According to PBEsol + Boltzmann transport with a constant mean free path, B20 AlPt in P2_13 (structure optimized with r2SCAN) (remark: not checked against measurements) has a transverse Lorentz-force magnetoresistance Δρ/ρ (mean over three axes, B × MFP = 100 T nm) of 1.7 %, a transverse Lorentz-force magnetoresistance Δρ/ρ (mean over three axes, B × MFP = 1000 T nm) of 71 %, an orbital LMR at B × MFP = 100 T nm (mean of three axes) of 0.40 % and an orbital LMR at B × MFP = 1000 T nm (mean of three axes) of 11 %.
At the HSE06 level, the Mg_{Si}–N_{O} center in quartz (O2Si) in P3_221 (charge +1, spin 1, about C1 symmetry, nucleus: O with 2 Si at 1.59 to 1.63 Å, 2.79 Å from the atom with the most spin) shows a ¹⁷O principal hyperfine coupling constant (smallest in magnitude) of -5.63 MHz, a principal component of A(¹⁷O) with the second-largest magnitude of -6.06 MHz, a largest-magnitude principal value of the ¹⁷O hyperfine tensor of -11.9 MHz and a core spin-polarisation contribution to A_iso(¹⁷O) of 1.42 MHz.
According to r²SCAN+rVV10//rev-vdW-DF2, CHNH2(ads) → CHNH(ads) + H(ads) on RhAl(110) with mixed Al/Rh termination (remark: the same calculation in rev-vdW-DF2 missed its lab check) has an ETS − EIS, with the adsorbed reactant as initial state of 0.87 eV.
According to rev-vdW-DF2, the reaction cyclo[CH2CHCHCHCHCHCHCH]* → cyclo[CCH2CHCHCHCHCHCH]* + H* on Si-terminated PtSi(011) (axes b < a < c) (remark: not checked against measurements) has a reaction energy E_rxn, non-interacting separate adsorbates of -0.25 eV.
According to ωB97X-D3(BJ), gaseous RuO2F (name: fluorodioxoruthenium) has a Ru–O interatomic distance (central atom to ligand) of 1.639 Å, a distance between the ruthenium and fluorine atoms of 1.845 Å, an angle F-Ru-O of 117 degrees and a bond angle ∠(O–Ru–O) of 125 degrees.
According to PBE0-D3(BJ)//ωB97X-D3(BJ), the gas-phase ligand exchange GaF3 + SiH2Cl2 → GaHF2 + SiHCl2F (remark: not checked against measurements) has an enthalpy barrier at 298 K with respect to the free reactants on the singlet potential energy surface of 0.6 kJ mol⁻¹.
At the PBEsol at r²SCAN's lattice level, the P_{Si}–C_{i} center in 4H-CSi (4H polytype, charge +1, Cs symmetry, local vibrational mode: the 3rd highest of 4, an asymmetric Si-C-Si stretch) (remark: the ground state's spin is unsure; may lie within the host's longitudinal optical band) shows an ω_harm of 976 1/cm.
At the rev-vdW-DF2 level, a V_Mo substitution paired with a neighbouring Te vacancy in unsupported monolayer 2H-MoTe2 (remark: a lower bound, as the guest's own compounds aren't counted; not checked against measurements) shows an E^f(q = 0) at the Mo-rich limit, V chemical potential set by bulk bcc V of 2.55 eV and an E^f(q = 0) at the Te-rich limit, V chemical potential set by bulk bcc V of 2.28 eV.
According to r²SCAN + Landauer transport, O at the symmetric (10-13)[1-210] tilt GB in Ru (hcp) (solute in interstitial positions, 4.5 per nm² of boundary area) (remark: this method missed its lab check on pure metals' clean boundaries; may not be converged) has a solute-induced increase in specific grain boundary resistance of 0.272 fΩ m², a specific resistance of 0.590 fΩ m², a R̄ of 51.0 % and an area-normalized Landauer conductance of 0.8635 ×10¹⁵ S/m².
According to DD-r²SCAN, a v_{O} center in HfO4Zr in Pc (O site, 2 Hf + 2 Zr neighbours at a mean 2.19 Å, net moment 1 μB at charge +1 and 0 μB at charge 0, metastable form at charge +1) (remark: such values missed their lab check) has an emission linewidth at 0 K for electron capture by the +1 charge state of 0.48 eV.
According to r²SCAN+rVV10, a Cl atom (in ClOS; bonded to S) of reacted SOCl2 (split into ClOS (on Si) and Cl (on Ge)) on H:Si0.5Ge0.5(100)-(2×1) with both atoms of every dimer singly H-terminated (adsorbate coverage of 0.82 per nm²) (remark: one random arrangement of the alloy; other products may be lower) has a r(Cl-S) of 2.05 Å and a vertical distance above the highest heavy atom of the adsorbate-free surface of 2.8 Å.
According to HSE06 (relaxed in HSE06), O_i defect in amorphous In-Ga-Zn oxide, cation ratio In:Ga:Zn = 3:2:1 (at a site where it rests at charge 0 as a peroxide ion, with O bonded to Ga at 1.91 Å, In at 2.16 Å, and O bonded to Zn at 1.98 Å, Ga at 2.01 Å) (remark: a learned potential made the glass; not checked against measurements, and a related check on crystals missed; the RPA puts such levels lower in energy; one site in one model) has an E_CBM - E(2-/0) of 0.91 eV.
At the transition-state theory on r²SCAN-D4//PBE0-D3(BJ) level, the gas-phase reaction SiBr4 + H2S → SiBr3(SH) + HBr (remark: not checked against measurements; the barrier from the reactants' complex may be much higher) shows a log10 of the pseudo-first-order rate constant in s⁻¹ at 100 Pa of co-reactant and 200 °C of -11.2, a log10 of the pseudo-first-order rate constant in s⁻¹ at 100 Pa of co-reactant and 300 °C of -8.7 and a log10 of the pseudo-first-order rate constant in s⁻¹ at 100 Pa of co-reactant and 400 °C of -6.9.
According to ωB97M-V//PBE0-D3(BJ), the gas-phase reaction AgI → Ag + I has a bond dissociation enthalpy, ΔH_298 of 236.2 kJ mol⁻¹, a reaction Gibbs free energy at 298 K and 1 bar of 210 kJ mol⁻¹, a reaction Gibbs free energy at 500 K and 1 bar of 191 kJ mol⁻¹ and a reaction Gibbs free energy at 700 K and 1 bar of 173 kJ mol⁻¹.
According to r2SCAN, B20-structured CoSi(001) / TiN(111) (N-terminated) coincidence interface containing interstitial O (most stable interstitial site, solute density one per 1.15 nm², cells matched 6:15 at the surfaces, in-plane twist 0°, TiN strains 1.5% and -2.4%) (remark: not checked against measurements; an idealized interface, with no sites tried inside the TiN; may not be fully relaxed; the host has moments that may be an artifact; the interface was relaxed in a higher electronic state) has an E_segr vs interstitial solute in bulk CoSi (<0 = bound) of -3.32 eV.
At the PBE0-D3(BJ)/SMD//B3LYP-D4 level, the cleavage of the Si–Si bond in the Si cluster model Si(SiH3)F2-SiH3 by aqueous OH⁻ (1 M etchant, 3 more waters treated explicitly, associative channel) (remark: this method missed its lab check) shows a Gibbs free energy of the product complex relative to the separated reactants at 25 °C of -144.0 kJ mol⁻¹.
At the r2SCAN level, wurtzite AlN with Be on 2.08% of the cation sites and O on 2.08% of the anion sites (stress-free, one quasi-random Al47BeN47O cell, uniform polarization reversal through the layered hexagonal structure) (remark: the same calculation in r2SCAN+rVV10 missed its lab check; real films switch at far lower fields) shows a forward intrinsic coercive field (maximum-slope estimate from the switching path) of 32.4 MV/cm and an intrinsic coercive field from the maximum slope of the switching path, backward of 32.5 MV/cm.
According to HSE06, the O-site F dopant in a-InGaZnO4 (mean of 4 sites, coordination of the replaced O: 2 Ga + 1 Zn) (remark: a learned potential made the glass; not checked against measurements) has a V_O filling energy per ½F2 (charge 0 vacant, +1 occupied, εF at the CBM, negative if energy is released) of -4.44 eV and a V_O filling energy per ½F2 (charge +2 vacant, +1 occupied, εF at the CBM, negative if energy is released) of -4.24 eV.
According to B2GP-PLYP-D3(BJ)//ωB97X-D3(BJ), the reaction AlH(CF3)(g) + e⁻ → Al(CF3)⁺(g) + H⁻(g) + e⁻ (remark: not checked against measurements) has a thermochemical threshold Eth(0 K) of 9.96 eV.
At the HSE06 on r²SCAN+rVV10 geometries level, polar orthorhombic (Pca21) ZrO2 with Al on 3.12% of the cation sites and Ta on 3.12% of the cation sites (zero stress, one Zr30AlTaO64 SQS supercell, best unconstrained minimum-energy path found for switching 32 f.u.) shows a calculated energy gap (at the transition state) of 5.53 eV.
According to ωB97M-V//ωB97X-D3(BJ), AlH(CH3)2 + SiCl2 → AlH(SiCl2CH3)(CH3) (insertion, gas phase) has a ΔrH(298 K) of -139.3 kJ mol⁻¹, a ΔG_rxn (100 °C, 1 bar) of -80.0 kJ mol⁻¹, a ΔG_rxn (200 °C, 1 bar) of -63.5 kJ mol⁻¹, a ΔG_rxn (300 °C, 1 bar) of -47.1 kJ mol⁻¹ and a ΔG_rxn (400 °C, 1 bar) of -30.7 kJ mol⁻¹.
At the rev-vdW-DF2 level, substitutional As at a lattice site 1.9 Å below the ferromagnetic Co(0001) surface (remark: this method missed its lab check on pure metals) shows a substitution energy of As for Co (As referenced to gas-phase AsH3 minus 3/2 H2, Co to ferromagnetic bulk Co) of -0.56 eV and a segregation energy relative to the equivalent site 4.0 Å below the surface (negative if this site is favored) of 0.24 eV.
At the r²SCAN with half a core hole level, an O atom (neighbours In at 2.16 Å (which has 5 O), In at 2.20 Å (5 O), In at 2.22 Å (5 O), In at 2.28 Å (6 O); 2.6 Å from the defect) at an O vacancy (charge +2; the missing O was bonded to 3 In; nearest metals In at 2.2 Å, In at 2.6 Å, In at 2.7 Å, In at 3.4 Å and In at 3.7 Å) in amorphous-phase In2O3 (convolved with a 1 eV broadening function, energies calibrated on the observed peak of ZnO) (remark: such values missed their lab check; a learned potential made the glass; includes a lasting rearrangement of the glass) shows an oxygen K-edge XAS onset (0.25 Mb cross-section threshold) of 531.03 eV, a center of gravity of the O K-edge absorption from 528 to 548 eV of 538.39 eV, a 1st peak energy in O K-XANES (of 3 peaks) of 533.3 eV, an energy of the 2nd of 3 maxima in the oxygen K-edge X-ray absorption spectrum of 538.3 eV and an energy of the 3rd of 3 absorption maxima at the oxygen K edge of 541.2 eV.
At the harmonic transition-state theory on rev-vdW-DF2 level, the reaction CH3C(N)NCHO* + O* → CH3C(N)NCO* + OH* on Cu(111) (remark: this method missed its lab check on barriers) shows a log₁₀(k1/s⁻¹), forward step, per site with θ = 1 for each adsorbed reactant, T = 200 °C of 0.2, a log₁₀(k1/s⁻¹), forward step, per site with θ = 1 for each adsorbed reactant, T = 300 °C of 2.5, a log₁₀(k1/s⁻¹), forward step, per site with θ = 1 for each adsorbed reactant, T = 400 °C of 4.1 and a base-10 logarithm of the per-site reverse rate constant in s⁻¹ at 300 °C and unit coverages of 0.0.
According to ωB97M-V//ωB97X-D3(BJ), the gas-phase dissociative ionization e⁻ + TiCl3(StBu) → TiCl3⁺ + StBu + 2 e⁻ (remark: not checked against measurements) has a thermochemical threshold Eth(0 K) of 11.68 eV.
At the r²SCAN+rVV10 level, perovskite BaZrO3 ((111) film at +2% biaxial strain, space group R-3c) (remark: not checked against measurements) shows a normalised weight w_O at the valence band edge of 0.99, a Zr-projected weight of the conduction band edge of 0.88 and a Ba-projected weight of the conduction band edge of 0.08.
At the HSE06-D3(BJ)//r²SCAN+rVV10 level, (cyclopentadienyl)tris(dimethylamido)hafnium adsorbed on Cu2O(100) with 5.6 bridging OH per nm² (a model of copper's native oxide) (1.43 nm² cell) (remark: not checked against measurements) shows a molecular E_ads, negative for exothermic adsorption of -1.34 eV.
At the HSE06 on r²SCAN geometries level, an O atom (bonded to 1 In and 3 Zn; 2.88 Å from the defect) at interstitial H (charge -1; as H on metal; nearest metals Zn at 1.7 Å, Zn at 1.9 Å, Zn at 2.3 Å, Zn at 2.6 Å and Zn at 3.1 Å) in amorphous In-Zn oxide (In:Zn = 1:5) (remark: such values missed their lab check; a learned potential made the glass; usually not the lowest form at this charge) shows a ¹⁷O quadrupolar coupling constant C_Q of -2.92 MHz.
According to r2SCAN, a single F-for-O substitution in an amorphous oxide with cation composition In:Ga:Zn = 2:1:3 (charge -1, as a fluoride ion, with two electrons trapped near it, with F bonded to Zn at 1.93 Å, Zn at 2.05 Å, In at 2.27 Å) (remark: a learned potential made the glass; in a larger cell the conduction band may take its electrons) has a highest local vibrational mode frequency of the defect (harmonic, frozen host) of 452 1/cm and a Bader charge on that F atom of -0.79 e.
At the r²SCAN ΔSCF on HSE06 geometries level, an O atom (bonded to 1 Si at 1.62 Å and 2 Hf at 2.18 to 2.31 Å; 0.1 Å into the amorphous SiO2 from the SiO2/HfO2 interface nearest the channel's lower face) in a stack of HfO2/SiO2 on Si(001) (model 2) (remark: atoms' shifts narrowly missed their lab check; one small model of the interface) shows an O 1s BE shift (vs. mean line inside the a-SiO2 on top of the channel) of -0.81 eV.
At the r²SCAN-D4//ωB97X-D3(BJ) level, gaseous SiHBrI (name: bromoiodosilyl radical) (remark: not checked against measurements) shows a vertical ionisation energy (VIE) of 8.42 eV, a vertical electron affinity of 1.59 eV, an adiabatic electron affinity (EA_a) of 2.48 eV and a vertical detachment energy of the anion of 3.03 eV.
At the RPBE on rescaled rev-vdW-DF2 geometries level, subsurface interstitial O under the Si-terminated MnP-type RhSi(011) surface (axes b < a < c, 1.3 O atoms/nm², most stable site 2.15 to 4.3 Å deep) (remark: the same calculation in rev-vdW-DF2 missed its lab check on pure metals; a whole plane shifted sideways, so it may depend on the slab's size) shows an O absorption energy relative to H2O(g) − H2(g) (negative if exothermic) of 2.61 eV and an energy referenced to oxygen adsorbed on the surface of 2.19 eV.